DFT results

crystal, case, method, remark, result
"hydroxylated monoclinic HfO2(-111) surface with terminal and bridging OH densities of 2.3 and 2.3 nm⁻², respectively", "reaction O-H* + Si(OEt)4 → O-Si(OEt)3* + EtOH (first ligand exchange), 1.31 nm² cell", transition-state theory on rev-vdW-DF2//r²SCAN+rVV10, r2SCAN+rVV10 missed its lab check on barriers; the products lie above the transition state, "base-10 logarithm of the rate constant (s⁻¹) at 100 °C, with the adsorbed state as the initial state 6.5; base-10 logarithm of the rate constant (s⁻¹) at 200 °C, with the adsorbed state as the initial state 7.8; base-10 logarithm of the rate constant (s⁻¹) at 300 °C, with the adsorbed state as the initial state 8.7; base-10 logarithm of the rate constant (s⁻¹) at 400 °C, with the adsorbed state as the initial state 9.3"
Si(001)-(2×1):Cl with rebonded SB steps, "reaction Si2H6(g) + Cl* → SiH3* + SiH3Cl(g) (exchange with a surface group; the two bonds swap partners) at a surface Si atom that is rebonded to a step, 4.73 nm² cell", transition-state theory on HSE06-D3(BJ)//r²SCAN+rVV10 with a CCSD(T) cluster correction, not checked against measurements, "base-10 logarithm of the rate constant (s⁻¹) at 800 °C, with the adsorbed state as the initial state 0.2; base-10 logarithm of the rate constant (s⁻¹) at 1000 °C, with the adsorbed state as the initial state 2.0"